crystal  symmetry  functional  remark  bulk over shear modulus  longitudinal sound speed [km/s]  transverse sound speed [km/s]  mean sound speed [km/s]  Debye temperature [K]  minimum lattice thermal conductivity [W/(m K)]
VPt6Ga  P4/mmm  r2SCAN  metallic, and in good metals electrons carry most of the heat  2.76  4.50  2.22  2.50  302  0.82
KH4F5  I4_1/a  r2SCAN  -  2.12  3.55  1.91  2.13  275  0.77
Sr5Ag2  C2/c  r2SCAN  metallic, and in good metals electrons carry most of the heat  2.73  2.68  1.33  1.49  129  0.25
TiRhAu4  Cm  r2SCAN  metallic, and in good metals electrons carry most of the heat  3.66  3.58  1.60  1.81  210  0.58
Rb2BaP4O12  I-4  r2SCAN  -  1.24  3.85  2.40  2.65  308  0.74
LiHgPO4  P-42_1m  r2SCAN  -  2.94  4.64  2.25  2.53  326  0.96
Sc6CuAu5  Cmmm  r2SCAN  metallic, and in good metals electrons carry most of the heat  2.76  4.13  2.04  2.29  256  0.64
CrPdP  P-62m  r2SCAN  metallic, and in good metals electrons carry most of the heat  2.71  5.53  2.75  3.08  379  1.0